## Sn2TiS2Se4 (P-3m1), +3% biaxial strain in the (0001) plane
LDA (VWN) results
remark: doubtful: the gap is so narrow that the bands may be crossed or inverted
computed direct gap Eg,dir: 0.147 eV